formula  method  remark  ΔH(298 K) of reaction [eV]
Mo(s) formation from Mo(CH2CHCH2)4(g) and 2 CH3CH2OH(g) with 4 CH3CHCH2(g) and 2 CH3CHO(g) as by-products  ωB97M-V with measured sublimation enthalpies  this method missed its lab check  -1.63
the reaction RuO4(g) + 1/3 (CH3)3CNH2(g) → Ru(s) + 4/3 CO2(g) + 1/3 NH3(g) + 4/3 H2O(g)  ωB97M-V with measured sublimation enthalpies  this method missed its lab check  -8.13
rhodium deposition via RhH(PF3)4(g) + 1/3 CH3CH2I(g) → Rh(s) + 4 PF3(g) + 1/6 I2(g) + 2/3 CH4(g)  ωB97M(2) with measured sublimation enthalpies  the same calculation in ωB97M-V missed its lab check  1.74